{"compound": "A15 Mo3Ge", "space_group": "Pm-3n", "system": "Ta substituting for Mo, 1 in 24", "method": "r2SCAN meta-GGA", "substitution energy [eV]": -0.39}
{"compound": "PbTe2", "space_group": "I4/mcm", "system": "P substituting for Te, 1 in 16", "method": "DFT-LDA", "remark": "doubtful: it includes the strain energy of another functional's geometry", "substitution energy [eV]": 0.87}
{"compound": "Ga2In3N5", "space_group": "I-4m2, #119", "system": "Al-on-Ga substitution, 1-in-10 replacement", "method": "mBEEF", "remark": "doubtful: it includes the strain energy of another functional's geometry", "substitution energy [eV]": -1.93}
{"compound": "Ni4Pd4Ge5Si3", "space_group": "Pm, #6", "system": "Cu-on-Ni substitution (next to 5 Ge, 3 Ni, 1 Pd and 1 Si), 1-in-8 replacement", "method": "DFT (PBEsol)", "substitution energy [eV]": 1.03}
{"compound": "In4Sn3O12", "space_group": "P1", "system": "Hg substituting for In (site 3 of 4), 1 in 8", "method": "DFT (PBEsol)", "substitution energy [eV]": 4.31}
{"compound": "Sn2Pb2Se3Te", "space_group": "Pmmm, #47", "system": "Bi-on-Sn substitution, 1-in-8 replacement", "method": "MACE-MPA-0 (machine-learned potential)", "substitution energy [eV]": 0.30}
{"compound": "TaV3Te8", "space_group": "P-6m2", "system": "Se substituting for Te (site 4 of 4), 1 in 24", "method": "rVV10", "substitution energy [eV]": -0.51}
{"compound": "GaIn5AsSb5", "space_group": "P3m1, #156", "system": "Te-on-As substitution, 1-in-4 replacement", "method": "HSE06 hybrid DFT", "remark": "doubtful: it includes the strain energy of another functional's geometry", "substitution energy [eV]": 0.15}
{"compound": "B6P5Sb", "space_group": "Cm, #8", "system": "S-on-P substitution (site 4 of 5), 1-in-10 replacement", "method": "DFT (PBEsol)", "substitution energy [eV]": 1.48}
{"compound": "Al4PtCa", "space_group": "P21/m, #11", "system": "Pb-on-Al substitution (4-fold site), 1-in-16 replacement", "method": "BLYP", "remark": "doubtful: it includes the strain energy of another functional's geometry", "substitution energy [eV]": 1.71}
{"compound": "CuNi3", "space_group": "C2/m, #12", "system": "Pd-on-Ni substitution (next to 4 Cu and 8 Ni), 1-in-27 replacement", "method": "r2SCAN meta-GGA", "remark": "doubtful: it includes the strain energy of another functional's geometry", "substitution energy [eV]": 0.13}
{"compound": "TiAl3-type Pd3In", "space_group": "I4/mmm", "system": "Au substituting for Pd (site 1 of 2), 1 in 24", "method": "HSE06 hybrid DFT", "substitution energy [eV]": 0.22}
{"compound": "MoSeTe", "space_group": "Imm2, #44", "system": "Bi-on-Se substitution (site 2 of 2), 1-in-8 replacement", "method": "rVV10", "substitution energy [eV]": 1.97}
{"compound": "TlAuSb", "space_group": "Pna21, #33", "system": "Ag-on-Tl substitution (site 2 of 2), 1-in-8 replacement", "method": "r2SCAN meta-GGA", "substitution energy [eV]": 0.69}
{"compound": "chalcopyrite ZnSnP2", "space_group": "I-42d", "system": "Si substituting for Sn, 1 in 8", "method": "PET-OMat-S+D3(BJ) (machine-learned potential)", "substitution energy [eV]": -0.31}
{"compound": "NbZrPb2O6", "space_group": "R3m, #160", "system": "Ga-on-Pb substitution (site 1 of 2), 1-in-8 replacement", "method": "optB88-vdW", "remark": "doubtful: it includes the strain energy of another functional's geometry", "substitution energy [eV]": -0.68}